Computed values

ωB97M-V/SMD//B3LYP-D4 run on 2nd TS of V-O scission in V2O5 wet etching (etchant HF, water solvent, cluster model VO(OH)2-OVO(OH)2), 3 further explicit waters, etchant at 1 mol/L, a path on which the metal first binds the new group; at this point: V-O breaks finished: bond order (Wiberg) of the V–O linkage to the departing fragment = 0.10, IAO-derived charge of the vanadium center = 1.48 e, leaving O atom charge (IAO) = -0.70 e
ωB97M-V/SMD//B3LYP-D4 run on 2nd TS of V-O scission in V2O5 wet etching (etchant H3PO4, water solvent, cluster model VO(OH)2-OVO(OH)2), 3 further explicit waters, etchant at 1 mol/L, a path on which the metal first binds the new group; at this point: H transfer finished: bond order (Wiberg) of the V–O linkage to the departing fragment = 0.41, IAO-derived charge of the vanadium center = 1.41 e, leaving O atom charge (IAO) = -0.77 e